crystal  system  theory  remark  smallest ∠(N–Mo–O) [degrees]  θ_max(N–Mo–O) [degrees]  O–Mo–O angle [degrees]
gaseous MoO2Cl(NEt2)⁺  doublet, cation of: chloro(diethylamido)dioxomolybdenum  ωB97X-D3(BJ)  the ion is at best metastable  103  107  107